Calculated properties

* wurtzite aluminum nitride (P63mc, hexagonal), carbon–gallium defect pair (CN–GaAl), charge +1, spin 1, about C1 symmetry, nucleus: N with 4 Al at 1.86 to 1.91 Å, 3.07 Å from the atom with the most spin: HSE06 isotropic ¹⁴N hyperfine coupling a 2.42 MHz, axial ¹⁴N hyperfine coupling b (A∥ = a + 2b) 1.87 MHz, quadrupole coupling eQVzz/h of ¹⁴N 0.44 MHz, field-gradient asymmetry η 0.27, net spin on the atom (in its Voronoi cell) 0.064 electrons, net s spin on the atom (in its PAW sphere) 0.003 electrons